Computed values

Within DFT (PBEsol), the (10$\bar{1}$0) face of δ-Pd$_{2}$Al$_{3}$ (slab thickness = 7.3 Å) is found to have an E$_{vac}$ − E$_{F}$ of 4.58 eV.

A free-standing 2D crystal of NbW$_{2}$S$_{5}$Te in Cm (2-layer-thick film) was studied in rVV10 (remark: doubtful), where its E$_{vac}$ − E$_{F}$ equals 5.32 eV.

The (0001) face of Ni$_{3}$Ge$_{2}$ in R$\bar{3}$m (slab thickness = 12.2 Å) was studied in DFT (r2SCAN), where its E$_{vac}$ − E$_{F}$ equals 4.73 eV.

A (10$\bar{1}$0)-oriented slab of Zr$_{6}$CO$_{2}$ (thickness: approx. 15 Å, indexing: ordered cell) was studied in vdW-DF3-opt2, where its E$_{vac}$ − E$_{F}$ equals 3.36 eV.

The (11-20) surface of Mn3Co3Si2 in R3m (5.9 Å film) was studied in hybrid DFT (HSE06), where its E$_{vac}$ − E$_{F}$ equals 4.29 eV.

Within DFT (PBEsol), the (100) face of In$_{5}$Ge in Cmmm (slab thickness = 10.6 Å) is found to have an E$_{vac}$ − E$_{F}$ of 3.93 eV.

Within DFT (LDA), a sheet of HfNbSn2S8 in Pm (2 layers) (remark: doubtful) is found to have an E$_{vac}$ − E$_{F}$ of 5.95 eV.

Within vdW-DF3-opt1, the (110) face of Ti$_{3}$InAl$_{2}$ in P4/mmm (slab thickness = 8.1 Å) is found to have an E$_{vac}$ − E$_{F}$ of 4.22 eV.

Within DFT (PBEsol), the (110) face of Ti$_{2}$NbZn$_{3}$ in P4/mmm (slab thickness = 4.0 Å) is found to have an E$_{vac}$ − E$_{F}$ of 3.98 eV.

The (001) face of Ag$_{4}$Cu in C2/m (slab thickness = 11.4 Å) was studied in hybrid DFT (HSE06) (remark: doubtful: the k-mesh, or the interpolation on it, may be too coarse), where its E$_{vac}$ − E$_{F}$ equals 4.06 eV.

Within DFT (r2SCAN), the (11$\bar{2}$0) face of HfZrAsP in P$\bar{3}$m1 (slab thickness = 9.2 Å) is found to have an E$_{vac}$ − E$_{F}$ of 3.92 eV.

Within DFT (r2SCAN), the (100) surface of Ti4Co in I4/m (3.5 Å film) is found to have an E$_{vac}$ − E$_{F}$ of 3.63 eV.